Relaxed structures from a DFT study of interstitial O near the interface of amorphous ZrO2 on amorphous Al2O3

They can include metastable forms and reference structures, such as a clean host or a free molecule. Learned potentials proposed many of the starting structures, and made any amorphous part.

A periodic cell (Al52O159Zr40), relaxed in r2SCAN:
251
Lattice="11 0 0 0 11 0 0 0 23.5601" pbc="T T T"
O 0.698 4.528 0.093
Zr 0.009 6.56 0.134
Al 3.263 7.134 0.067
Zr 4.637 2.261 0.417
Zr 1.101 9.446 0.401
O 9.624 3.094 0.491
O 3.704 5.401 0.527
O 7.062 7.247 0.517
O 2.286 0.135 0.577
Zr 8.153 1.778 0.828
O 10.089 8.289 1.05
Zr 8.022 8.91 1.069
Zr 4.465 9.991 1.053
O 1.664 7.527 1.235
O 1.125 2.18 1.416
O 4.351 7.777 1.412
O 8.591 10.918 1.414
O 7.408 4.981 1.612
O 6.296 9.819 1.768
Zr 5.315 5.8 1.879
O 4.335 1.081 1.987
O 4.985 3.67 1.992
O 10.196 5.869 2.115
Zr 10.937 3.846 2.167
O 0.128 1.628 2.354
O 0.787 9.735 2.415
O 6.97 1.616 2.589
O 3.323 9.892 2.731
Zr 2.068 0.609 2.8
O 1.561 4.306 3.091
Zr 10.611 8.018 3.071
O 8.478 8.925 3.123
Zr 2.93 7.937 3.242
Zr 8.224 5.331 3.439
O 3.886 6.14 3.355
O 6.588 6.702 3.391
Zr 7.408 10.781 3.465
Zr 5.173 2.397 3.589
O 9.433 3.636 3.621
O 1.231 7.027 3.893
O 3.271 1.625 4.112
O 9.079 0.703 4.229
O 6.889 3.899 4.236
O 9.354 6.938 4.41
O 6.043 9.562 4.47
O 1.078 0.584 4.582
Zr 2.612 5.004 4.607
O 4.368 3.924 4.686
Zr 7.429 7.941 4.886
Zr 8.351 2.486 5.037
O 10.889 8.931 4.986
O 6.488 1.408 5.129
O 3.406 8.385 5.148
Zr 10.415 10.807 5.56
O 1.798 3.391 5.659
O 7.486 5.956 5.705
O 8.463 9.634 5.669
Zr 2.359 1.403 6.024
Zr 5.774 4.756 5.99
Zr 10.847 7.143 6.103
O 1.554 5.923 6.178
Zr 4.751 9.433 6.152
O 4.171 0.412 6.262
O 10.046 1.953 6.293
O 10.148 5.165 6.309
O 4.119 5.914 6.456
O 7.691 3.429 6.729
O 6.474 8.294 6.674
O 1.328 10.875 6.891
O 4.834 3.239 7.184
Zr 0.709 4.12 7.216
Zr 5.764 1.41 7.421
O 1.063 8.077 7.485
O 7.788 0.795 7.641
Zr 8.454 5.225 7.556
Zr 7.802 9.677 7.594
O 9.923 10.439 7.599
Zr 2.841 6.902 7.702
O 9.334 7.322 7.666
O 1.55 2.343 7.937
O 5.814 10.359 7.93
O 6.391 5.285 7.981
O 3.735 8.746 7.977
Zr 9.551 1.609 8.269
O 9.98 3.731 8.443
Zr 0.739 9.857 8.5
O 1.514 5.444 8.56
O 3.946 0.993 8.851
Zr 5.065 4.2 9.036
O 6.154 2.404 9.223
O 4.078 6.053 9.427
O -0.001 0.739 9.545
O 8.398 9.297 9.513
Zr 4.302 10.054 9.546
O 8.575 5.582 9.586
Zr 2.239 1.771 9.787
O 3.194 3.646 9.8
Zr 9.46 7.445 9.929
O 2.187 10.42 9.874
O 8.917 2.166 10.14
O 0.048 8.705 10.099
O 5.792 8.503 10.154
O 2.288 7.419 10.287
Zr 2.101 5.344 10.509
O 0.8 3.715 10.648
Zr 9.596 4.053 10.63
O 5.832 10.964 10.676
Zr 5.649 1.897 11.136
O 5.6 4.053 11.072
O 10.651 6.067 11.1
Zr 4.489 7.271 11.075
Zr 7.279 9.623 11.2
O 3.725 1.596 11.447
Zr 10.18 0.848 11.483
O 3.695 9.115 11.473
O 8.451 7.855 11.613
Zr 1.573 8.96 11.596
O 1.294 1.442 11.768
O 8.204 0.351 11.957
O 8.246 4.465 12.158
O 3.258 5.925 12.207
O 6.177 6.572 12.213
O 10.173 2.728 12.287
Al 6.524 4.84 12.288
O 10.949 10.113 12.319
Al 0.884 3.173 12.373
Al 2.752 1.229 12.911
Al 10.782 6.287 12.877
O 6.478 2.132 12.967
O 1.144 7.46 13.034
Al 7.555 7.357 13.134
O 0.695 4.79 13.206
O 6.962 9.11 13.178
O 2.122 10.476 13.403
Al 8.115 1.354 13.539
O 2.235 2.907 13.54
O 9.117 6.324 13.692
O 4.258 0.65 13.828
Al 2.764 6.6 13.81
O 9.815 0.749 13.876
O 6.624 4.642 14.052
Al 8.41 4.566 14.143
Al 0.327 10.686 14.07
O 3.561 8.199 14.151
Al 5.625 1.542 14.429
Al 3.587 10.021 14.431
O 8.648 2.836 14.477
O 7.032 0.477 14.738
O 4.391 5.882 14.672
Al 1.537 4.087 14.835
Al 6.86 9.706 14.848
O 6.781 7.327 14.914
O 0.861 1.206 15.079
Al 10.227 2.131 15.099
O 1.958 5.83 15.246
Al 4.917 7.549 15.194
Al 5.409 4.633 15.314
O 5.19 9.504 15.449
O 10.82 9.646 15.4
O 10.839 3.838 15.484
O 5.222 2.84 15.569
O 8.23 9.185 15.833
O 8.427 5.218 15.966
O 3.058 10.79 15.952
Al 8.203 7.316 16.091
Al 2.194 1.334 16.223
O 2.398 3.191 16.161
O 9.978 7.085 16.378
O 9.647 1.226 16.512
Al 9.326 10.425 16.541
Al 10.241 5.193 16.597
Al 0.058 8.455 16.681
O 4.322 7.378 16.86
Al 2.261 6.254 16.984
O 5.855 4.895 17.068
Al 4.356 10.305 17.166
Al 5.501 2.424 17.335
O 1.632 7.926 17.327
O 5.282 0.753 17.416
O 7.247 2.852 17.545
Al 7.645 4.66 17.504
O 0.71 5.516 17.525
O 7.354 7.166 17.677
Al 8.514 1.661 17.757
O 10.34 9.685 17.814
O 8.027 10.982 17.816
O 2.474 1.548 17.932
Al 2.529 3.392 17.95
Al 5.613 7.636 18.009
O 9.569 4.374 18.096
O 3.19 5.179 18.062
O 5.554 9.363 18.203
O 2.988 10.073 18.386
O 4.393 3.165 18.593
Al 4.898 4.985 18.639
Al 2.141 8.659 18.864
Al 6.913 10.227 18.91
O 1.138 3.556 19.098
Al 0.128 5.069 19.201
O 7.603 5.116 19.247
O 9.137 2.062 19.331
Al 2.675 0.502 19.435
O 5.303 6.588 19.366
Al 10.681 10.367 19.411
Al 8.004 6.949 19.456
O 9.739 6.845 19.637
O 0.842 0.626 19.709
O 7.671 8.832 19.709
Al 8.801 3.844 19.772
O 0.687 8.988 19.832
O 1.129 6.253 20.133
O 3.057 7.927 20.15
O 6.695 0.423 20.276
Al 0.958 2.308 20.32
O 2.713 1.999 20.467
O 5.338 4.43 20.451
Al 3.959 3.207 20.572
Al 0.006 7.553 20.583
O 9.438 10.778 20.564
Al 8.258 1.279 20.721
O 10.238 4.272 20.725
O 3.728 10.64 20.761
Al 2.691 6.32 20.977
O 7.831 3.044 21.059
Al 5.7 6.077 21.185
O 7.256 6.942 21.181
O 2.966 4.538 21.303
Al 5.262 0.284 21.443
Al 7.234 8.679 21.415
Al 3.95 8.881 21.386
O 5.057 2.217 21.581
O 5.651 9.367 21.693
Al 6.366 3.457 21.843
O 4.311 6.96 21.938
O 0.409 2.408 22.019
O 0.023 8.07 22.287
Al 9.516 10.611 22.314
O 8.463 1.003 22.492
Al 10.323 3.859 22.528
O 6.344 5.06 22.61
O 1.929 6.364 22.618
O 8.384 9.285 22.602
O 9.369 5.502 22.947
O 3.085 8.931 23.036
O 0.079 10.962 23.021
Al 2.458 4.549 23.07
O 5.069 0.351 23.223
Al 1.328 1.462 23.268
O 2.767 2.755 23.32
O 6.585 2.682 23.501
Al 7.707 5.698 23.539

A periodic cell (Al52O159Zr40), relaxed in r2SCAN:
251
Lattice="11 0 0 0 11 0 0 0 23.5601" pbc="T T T"
O 0.69 4.493 0.146
Zr 0.016 6.568 0.144
Al 3.276 7.104 0.077
Zr 4.57 2.212 0.424
Zr 1.135 9.453 0.395
O 9.508 3.165 0.477
O 3.701 5.359 0.535
O 7.148 7.283 0.476
O 2.298 0.171 0.609
Zr 8.116 1.797 0.808
O 10.152 8.332 1.039
Zr 4.542 9.938 1.042
Zr 8.082 8.941 1.051
O 1.695 7.531 1.27
O 0.499 1.805 1.448
O 4.406 7.716 1.39
O 8.655 10.948 1.388
O 7.402 4.988 1.582
O 6.359 9.82 1.765
Zr 5.326 5.74 1.874
O 4.388 1.013 1.998
O 4.965 3.622 2
O 10.185 5.899 2.096
O 1.613 2.447 2.198
Zr 0.043 3.896 2.199
O 0.813 9.793 2.412
O 7 1.598 2.607
O 3.411 9.808 2.722
Zr 2.17 0.502 2.822
Zr 10.632 8.081 3.071
O 8.529 8.941 3.116
O 1.472 4.683 3.23
Zr 2.983 7.888 3.257
Zr 8.28 5.35 3.382
O 3.958 6.108 3.386
O 6.652 6.708 3.364
Zr 7.466 10.771 3.508
Zr 5.223 2.336 3.589
O 9.511 3.625 3.567
O 1.228 7.194 3.984
O 9.134 0.765 4.176
O 3.403 1.475 4.182
O 6.956 3.914 4.201
O 9.388 6.952 4.399
O 1.038 0.71 4.497
O 6.053 9.546 4.452
O 4.437 3.854 4.708
Zr 2.725 4.99 4.699
Zr 7.46 7.938 4.867
Zr 8.384 2.514 5.011
O 10.841 8.99 4.999
O 6.54 1.406 5.143
O 3.466 8.353 5.165
Zr 10.428 10.863 5.533
O 8.418 9.754 5.608
O 1.839 3.371 5.653
O 7.515 5.974 5.697
Zr 2.389 1.393 6.013
Zr 5.848 4.72 5.987
Zr 10.919 7.154 6.051
O 1.601 5.916 6.186
Zr 4.798 9.427 6.162
O 4.194 0.388 6.348
O 10.056 1.99 6.291
O 10.192 5.187 6.303
O 4.15 5.868 6.451
O 7.712 3.469 6.701
O 6.528 8.301 6.666
O 1.335 10.863 6.811
O 4.873 3.232 7.201
Zr 0.731 4.116 7.212
Zr 5.788 1.406 7.462
Zr 8.493 5.267 7.54
O 1.107 8.086 7.459
O 9.353 7.36 7.639
Zr 7.844 9.692 7.577
O 9.945 10.459 7.576
O 7.813 0.814 7.669
Zr 2.878 6.9 7.702
O 1.574 2.329 7.936
O 6.426 5.296 7.975
O 3.777 8.733 7.981
O 5.863 10.344 7.959
Zr 9.576 1.624 8.271
O 10.006 3.75 8.437
Zr 0.76 9.869 8.469
O 1.536 5.443 8.555
O 4.011 1.016 8.911
Zr 5.099 4.216 9.033
O 6.201 2.426 9.24
O 4.103 6.063 9.425
O 0.016 0.737 9.537
O 8.419 9.314 9.51
O 8.601 5.606 9.572
Zr 4.329 10.052 9.552
Zr 2.259 1.781 9.801
O 3.219 3.652 9.787
O 2.209 10.432 9.835
Zr 9.475 7.465 9.915
O 8.95 2.182 10.136
O 0.075 8.715 10.062
O 5.807 8.506 10.168
O 2.303 7.417 10.283
Zr 2.124 5.342 10.503
O 0.824 3.715 10.649
Zr 9.61 4.072 10.628
O 5.831 10.963 10.716
Zr 5.63 1.906 11.129
O 5.597 4.066 11.076
O 10.663 6.076 11.095
Zr 4.499 7.277 11.083
Zr 7.299 9.632 11.198
Zr 10.189 0.861 11.477
O 3.711 1.62 11.472
O 3.695 9.123 11.467
O 8.469 7.86 11.606
Zr 1.577 8.96 11.584
O 1.293 1.444 11.773
O 8.216 0.363 11.946
O 8.25 4.473 12.147
O 3.264 5.926 12.207
O 6.187 6.579 12.214
O 10.18 2.743 12.286
Al 6.528 4.846 12.287
O 10.95 10.111 12.303
Al 0.889 3.182 12.377
Al 2.743 1.231 12.929
Al 10.787 6.294 12.872
O 6.471 2.127 12.958
O 1.15 7.468 13.026
Al 7.568 7.362 13.128
O 0.701 4.799 13.208
O 6.981 9.114 13.175
O 2.118 10.473 13.401
Al 8.111 1.354 13.53
O 2.229 2.91 13.552
O 9.121 6.326 13.688
O 4.249 0.65 13.84
Al 2.765 6.597 13.811
O 9.817 0.751 13.864
O 6.626 4.641 14.049
Al 8.412 4.567 14.141
O 3.562 8.196 14.145
Al 0.323 10.681 14.061
Al 5.622 1.541 14.425
Al 3.582 10.018 14.432
O 8.645 2.835 14.468
O 7.032 0.477 14.731
O 4.389 5.881 14.668
Al 1.531 4.088 14.842
Al 6.858 9.706 14.844
O 6.78 7.328 14.909
O 0.857 1.2 15.076
Al 10.223 2.128 15.093
Al 4.917 7.548 15.191
Al 5.407 4.633 15.308
O 1.956 5.83 15.25
O 5.188 9.502 15.444
O 10.815 9.641 15.391
O 10.831 3.839 15.482
O 5.214 2.841 15.561
O 8.225 9.183 15.833
O 8.419 5.217 15.962
O 3.044 10.776 15.955
Al 8.197 7.315 16.089
Al 2.186 1.327 16.226
O 2.385 3.187 16.169
O 9.973 7.083 16.377
O 9.636 1.225 16.505
Al 9.319 10.424 16.538
Al 10.23 5.19 16.6
Al 0.053 8.453 16.676
O 4.32 7.377 16.857
Al 2.247 6.247 16.991
O 5.842 4.893 17.066
Al 4.346 10.301 17.168
Al 5.486 2.425 17.328
O 1.623 7.919 17.331
O 5.266 0.754 17.401
O 7.233 2.849 17.533
Al 7.634 4.657 17.5
O 0.699 5.506 17.532
O 7.348 7.163 17.675
Al 8.5 1.661 17.75
O 10.335 9.684 17.806
O 8.018 10.979 17.813
O 2.46 1.54 17.935
Al 2.509 3.385 17.959
Al 5.608 7.634 18.009
O 9.55 4.373 18.094
O 3.176 5.176 18.073
O 5.548 9.361 18.203
O 2.978 10.064 18.391
O 4.381 3.161 18.593
Al 4.887 4.982 18.64
Al 2.131 8.65 18.87
Al 6.911 10.217 18.911
O 1.117 3.547 19.11
Al 0.105 5.06 19.208
O 7.581 5.112 19.243
O 9.11 2.067 19.326
Al 2.656 0.495 19.44
O 5.295 6.587 19.366
Al 10.669 10.361 19.405
Al 7.996 6.944 19.452
O 9.732 6.833 19.634
O 0.825 0.62 19.713
O 7.664 8.823 19.71
Al 8.772 3.84 19.776
O 0.67 8.978 19.827
O 1.115 6.234 20.149
O 3.038 7.913 20.163
O 6.677 0.414 20.272
Al 0.937 2.3 20.339
O 2.694 1.991 20.467
O 5.311 4.428 20.46
O 9.419 10.784 20.543
Al 3.938 3.198 20.567
Al 10.997 7.541 20.584
Al 8.235 1.281 20.713
O 10.208 4.265 20.728
O 3.716 10.624 20.763
Al 2.675 6.301 20.993
O 7.788 3.039 21.053
Al 5.695 6.071 21.183
O 7.254 6.933 21.177
O 2.944 4.516 21.319
Al 5.247 0.277 21.435
Al 7.235 8.669 21.421
Al 3.942 8.868 21.389
O 5.025 2.203 21.579
O 5.645 9.347 21.7
Al 6.331 3.45 21.858
O 4.297 6.938 21.943
O 0.366 2.406 22.035
O 0.047 8.054 22.285
Al 9.522 10.628 22.293
O 8.463 1.013 22.478
Al 10.286 3.86 22.539
O 6.348 5.064 22.611
O 1.923 6.334 22.646
O 8.404 9.295 22.578
O 9.395 5.538 22.923
O 0.109 10.922 22.966
Al 2.442 4.517 23.083
O 3.095 8.916 23.05
O 5.067 0.327 23.214
Al 1.256 1.461 23.32
O 2.694 2.722 23.342
O 6.512 2.667 23.509
Al 7.726 5.715 23.51

A periodic cell (Al52O159Zr40, charge +1, net moment 1 μB), relaxed in r2SCAN:
251
Lattice="11 0 0 0 11 0 0 0 23.5601" pbc="T T T"
O 0.695 4.525 0.095
Zr 0.008 6.555 0.13
Al 3.262 7.133 0.066
Zr 4.633 2.258 0.411
Zr 1.099 9.441 0.392
O 9.624 3.089 0.491
O 3.703 5.4 0.529
O 7.054 7.239 0.528
O 2.287 0.13 0.582
Zr 8.15 1.778 0.825
O 10.082 8.285 1.046
Zr 8.018 8.903 1.063
Zr 4.458 9.991 1.054
O 1.656 7.525 1.239
O 1.123 2.17 1.422
O 4.343 7.776 1.418
O 8.578 10.917 1.434
O 7.408 4.973 1.605
O 6.291 9.812 1.767
Zr 5.314 5.798 1.871
O 4.338 1.079 1.987
O 4.984 3.668 1.994
O 10.187 5.861 2.117
Zr 10.931 3.837 2.16
O 0.127 1.623 2.364
O 0.783 9.736 2.412
O 6.978 1.621 2.607
O 3.326 9.889 2.746
Zr 2.065 0.599 2.799
O 1.563 4.298 3.078
Zr 10.613 8.02 3.058
O 8.474 8.919 3.126
Zr 2.931 7.933 3.245
Zr 8.227 5.325 3.421
O 3.887 6.136 3.359
O 6.588 6.69 3.397
Zr 7.411 10.775 3.443
Zr 5.174 2.395 3.582
O 9.43 3.626 3.623
O 1.23 7.026 3.886
O 3.278 1.611 4.115
O 6.891 3.899 4.24
O 9.066 0.69 4.264
O 9.347 6.933 4.41
O 6.049 9.565 4.477
O 1.084 0.573 4.598
Zr 2.605 4.996 4.588
O 4.365 3.915 4.689
Zr 7.42 7.933 4.887
Zr 8.346 2.488 5.044
O 10.889 8.93 4.973
O 6.48 1.424 5.163
O 3.41 8.359 5.174
O 1.79 3.378 5.648
Zr 10.421 10.793 5.557
O 7.467 5.959 5.731
O 8.482 9.595 5.7
Zr 2.378 1.407 6.017
Zr 5.767 4.74 5.986
O 1.512 5.908 6.147
Zr 10.81 7.127 6.08
Zr 4.758 9.434 6.15
O 4.19 0.416 6.284
O 10.058 1.974 6.307
O 10.105 5.153 6.314
O 4.092 5.883 6.463
O 7.644 3.428 6.74
O 6.466 8.296 6.683
O 1.385 10.863 6.914
O 4.819 3.224 7.193
Zr 0.676 4.092 7.183
Zr 5.792 1.41 7.403
O 1.028 8.078 7.444
Zr 8.424 5.214 7.567
Zr 2.803 6.91 7.637
Zr 7.82 9.651 7.607
O 9.964 10.429 7.6
O 7.815 0.777 7.655
O 9.307 7.313 7.688
O 1.554 2.339 7.944
O 6.353 5.302 8.006
O 3.719 8.744 7.974
O 5.831 10.358 7.951
Zr 9.583 1.581 8.274
O 9.961 3.72 8.451
O 1.499 5.422 8.523
Zr 0.793 9.851 8.486
O 3.974 0.977 8.899
Zr 5.034 4.195 9.027
O 6.159 2.428 9.228
O 3.982 6.127 9.453
O 8.472 9.313 9.536
Zr 4.332 10.012 9.541
O 0.037 0.71 9.557
O 8.557 5.572 9.608
Zr 2.247 1.746 9.788
O 3.177 3.667 9.8
Zr 9.449 7.414 9.921
O 2.217 10.409 9.914
O 1.994 7.498 10.077
O 5.889 8.483 10.134
O 0.097 8.642 10.13
O 8.954 2.132 10.153
Zr 2.046 5.324 10.466
O 0.81 3.682 10.636
Zr 9.604 4.033 10.628
O 5.805 10.925 10.764
Zr 5.638 1.885 11.117
O 5.577 4.099 11.071
O 10.678 6.032 11.078
Zr 4.718 7.164 11.081
Zr 7.337 9.643 11.217
O 3.695 8.9 11.361
Zr 10.201 0.868 11.493
O 3.72 1.642 11.459
O 8.498 7.856 11.627
Zr 1.577 8.987 11.644
O 1.305 1.439 11.787
O 8.22 0.365 11.965
O 3.2 6.075 12.099
O 8.282 4.424 12.166
O 6.286 6.518 12.232
O 10.2 2.743 12.3
Al 6.571 4.759 12.313
O 10.964 10.115 12.319
Al 0.911 3.176 12.377
Al 2.767 1.246 12.924
O 6.483 2.164 12.944
Al 10.797 6.278 12.86
O 1.127 7.482 13.026
O 0.757 4.81 13.176
Al 7.622 7.35 13.16
O 6.989 9.095 13.176
O 2.152 10.466 13.381
Al 8.127 1.369 13.539
O 2.262 2.921 13.544
O 9.152 6.303 13.685
O 4.274 0.654 13.818
Al 2.766 6.629 13.783
O 9.834 0.755 13.866
O 6.657 4.63 14.074
O 3.569 8.216 14.136
Al 0.34 10.695 14.077
Al 8.443 4.562 14.178
Al 5.632 1.563 14.415
Al 3.611 10.029 14.441
O 8.66 2.83 14.489
O 4.414 5.888 14.591
O 7.035 0.489 14.713
Al 1.562 4.105 14.836
Al 6.873 9.72 14.841
O 6.808 7.318 14.912
O 0.885 1.21 15.064
Al 10.246 2.136 15.098
O 1.989 5.848 15.233
Al 4.934 7.552 15.171
Al 5.413 4.645 15.306
O 5.205 9.501 15.432
O 10.838 9.65 15.398
O 10.848 3.86 15.452
O 5.217 2.85 15.558
O 8.241 9.197 15.826
O 3.07 10.8 15.948
O 8.447 5.222 15.971
Al 8.212 7.333 16.11
Al 2.206 1.345 16.226
O 2.401 3.2 16.163
O 9.987 7.097 16.377
O 9.666 1.231 16.511
Al 9.336 10.431 16.548
Al 10.254 5.204 16.599
Al 0.072 8.461 16.684
O 4.336 7.356 16.831
Al 2.283 6.267 16.981
O 5.861 4.902 17.058
Al 4.358 10.32 17.176
Al 5.509 2.432 17.326
O 1.647 7.934 17.327
O 5.298 0.759 17.403
O 7.256 2.857 17.526
Al 7.652 4.663 17.5
O 0.729 5.521 17.513
O 7.357 7.171 17.679
Al 8.522 1.668 17.752
O 10.351 9.689 17.813
O 8.034 10.987 17.809
O 2.487 1.554 17.932
Al 2.54 3.401 17.952
Al 5.612 7.635 18
O 9.586 4.38 18.095
O 3.202 5.184 18.059
O 5.556 9.363 18.189
O 2.99 10.081 18.386
O 4.405 3.169 18.587
Al 4.909 4.986 18.638
Al 2.144 8.667 18.869
Al 6.915 10.231 18.904
O 1.148 3.562 19.095
Al 0.138 5.072 19.194
O 7.608 5.116 19.242
O 9.132 2.069 19.328
Al 2.676 0.509 19.44
O 5.308 6.592 19.361
Al 10.686 10.374 19.412
Al 8.004 6.952 19.458
O 9.739 6.852 19.637
O 0.844 0.635 19.706
O 7.668 8.835 19.706
Al 8.809 3.849 19.774
O 0.69 8.995 19.836
O 1.132 6.259 20.128
O 3.063 7.93 20.149
O 6.695 0.427 20.271
Al 0.961 2.318 20.32
O 5.344 4.433 20.449
O 2.717 2.006 20.467
Al 3.964 3.211 20.573
Al 0.008 7.556 20.581
O 9.439 10.783 20.561
Al 8.258 1.283 20.721
O 10.249 4.273 20.722
O 3.728 10.643 20.763
Al 2.692 6.322 20.977
O 7.843 3.05 21.07
Al 5.698 6.08 21.186
O 7.256 6.944 21.184
O 2.97 4.54 21.305
Al 5.264 0.284 21.442
Al 7.232 8.683 21.41
Al 3.95 8.883 21.387
O 5.06 2.22 21.585
O 5.651 9.37 21.694
Al 6.371 3.46 21.844
O 4.31 6.962 21.94
O 0.409 2.406 22.02
O 0.028 8.072 22.288
Al 9.517 10.609 22.308
O 8.458 0.996 22.496
Al 10.322 3.855 22.524
O 6.338 5.061 22.613
O 1.927 6.362 22.619
O 8.384 9.283 22.602
O 9.368 5.499 22.945
O 3.083 8.93 23.039
O 0.076 10.961 23.024
Al 2.457 4.548 23.069
O 5.066 0.35 23.224
Al 1.326 1.459 23.268
O 2.763 2.752 23.323
O 6.584 2.683 23.507
Al 7.706 5.698 23.532
